{"formula": "zinc-blende silicon carbide", "case": "Ba_{C}, q = +4, no scattering by free electrons or holes", "xc": "r2SCAN + T-matrix and Boltzmann transport", "remark": "this method missed its lab check on dopants that give free carriers; the defect's scattering is probably a little low", "lattice thermal conductivity κL (300 K, 1e17 defects/cm³) [W/m-K]": 501, "lattice thermal conductivity (LTC) with 1 × 10^18 defects/cm^3 at T = 300 K [W/m-K]": 480, "phonon thermal conductivity at 300 K and a defect density of 1 × 10¹⁹ cm⁻³ [W/m-K]": 371, "κph (T = 300 K, N_def = 1 × 10²⁰ cm⁻³) [W/m-K]": 151}